Crystal	Space group	Case	Theory	Remark	CBM depth below vacuum [eV]
alpha-N$_{2}$SZr$_{2}$ (11$\bar{2}$0) surface	-	5.4 Å film	HSE03	-	2.9
BrCsO$_{4}$ (001) surface	I4$_{1}$/amd, #141	7.4 Å film	r²SCAN	-	3.1
As$_{3}$B$_{2}$In$_{2}$Sb (010) surface	Cm, #8	3.7 Å film	optB88-vdW	-	4.0
BrRhTe	P3m1, #156	two-dimensional crystal, 2 layers	r²SCAN	doubtful	4.0
AlAsSZn (11$\bar{2}$0) surface	R3m, #160	3.9 Å film	N12	-	2.9
I$_{2}$Se$_{2}$Zr	C2/m, #12	two-dimensional crystal, 3 layers	HSE03+SOC	-	4.3
HKSn (010) surface	P2$_{1}$/m, #11	13.7 Å film	r2SCAN+SOC	-	2.5
F$_{6}$PdRb$_{2}$ (111) surface	Fm$\bar{3}$m, #225	19.8 Å film	BEEF-vdW	-	4.8
AlB$_{2}$N$_{3}$	-	two-dimensional crystal	r2SCAN+D3(BJ)-ATM	-	1.3
Pb2SnS3	Pmmn	(110) surface, 11.7 Å film	r²SCAN	-	3.4
F$_{6}$Fr$_{2}$LuRb (110) surface	Fm$\bar{3}$m, #225	6.8 Å film	PBEsol	-	1.6
RbKMgH4	I4mm	(100) surface, 6.1 Å film	sX-LDA	-	1.2
GeSi$_{2}$Sn (010) surface	Fmm2, #42	14.5 Å film, hydrogen-capped	PBEsol	-	4.0
La2FePdO6	R-3	(11-20) surface, 5.6 Å film	HSE06	not the ground state	4.9
Sb$_{6}$SeTe$_{8}$	C2/m, #12	two-dimensional crystal, 2 layers	r2SCAN+D3(BJ)	-	4.3
Na$_{4}$Se$_{4}$Sn (001) surface	P$\bar{4}$2$_{1}$c, #114	10.9 Å film	WC	-	4.0